A (11-21) slab of GeRuSc (P-62m) (outermost layer 2 Ge, subsurface 2 Sc) was studied in DFT (r2SCAN), where its electron work function equals 4.06 eV.
A (10-10) slab of As2La2Pt (P63/mmc) (outermost layer As (out of La2As), subsurface 2 La (out of La2As) and Pt2As2) was studied in r2SCAN+rVV10, where its electron work function equals 3.68 eV.
A (20-1) slab of CN2Sc6 (C2/m) (outermost layer 3 Sc, subsurface CN2) was studied in DFT (r2SCAN), where its electron work function equals 4.41 eV.
Within DFT (r2SCAN), a (10-11) slab of CTi2Tl MAX phase (outermost layer Ti, subsurface C) is found to have an electron work function of 3.29 eV.